First-principles data

- soddyite (U2SiO8·2H2O), conduction-band electrons: r2SCAN with spin–orbit coupling (remark: The electrons are so heavy that they may hop rather than move in bands, which the calculation assumes) Seebeck coefficient at 300 K (doping 1e+18 per cm³) -798 μV/K, Seebeck coefficient at 300 K (doping 1e+19 per cm³) -600 μV/K, Seebeck coefficient at 300 K (doping 1e+20 per cm³) -402 μV/K, Seebeck coefficient at 300 K (doping 1e+21 per cm³) -206 μV/K